DFT results

SrMoAsO$_6$ (space group P312) / PBEsol (remark: without LO-TO splitting) / top zone-centre optical mode 723 cm⁻¹
SbRh$_3$ (space group Pm-3m), biaxially strained by -2.4% in the (001) plane / PBEsol / DOS within ~0.2 eV of E$_F$ 0.576 states/eV per atom / mean Fermi velocity ⟨v$_F$⟩ 3.432 10⁵ m/s / E$_{strain}$ 20.10 meV/atom / mean biaxial stress (tension positive) -9.241 GPa
HgAl$_2$SeTe$_3$ (space group P1) / r2SCAN (remark: doubtful) / electron effective mass m* 0.21 mₑ
NbWAl (space group Cmcm) / optB88-vdW / DOS within ~0.2 eV of E$_F$ 0.420 states/eV per atom
Cs$_2$MgI$_4$ (space group I4/mmm) / HSE06 / theoretical band-gap energy 3.52 eV
anhydrite (CaSO$_4$) (space group Cmcm) / HSE06 / theoretical band-gap energy 8.09 eV
WTi$_3$N$_4$ (space group Cmm2) / PBEsol / cell volume per atom 9.6 Å3/atom
MgMoTeO$_6$ (space group P312) / PBEsol (remark: doubtful) / G$_{Hill}$ 42.26 GPa / Hill-averaged Young's modulus 113.3 GPa / elastic stiffness constant C$_{11}$ 231.7 GPa / elastic stiffness constant C$_{12}$ 175.8 GPa / Hill-averaged Poisson ratio 0.340 / longitudinal acoustic velocity (polycrystalline average) 5.712 km/s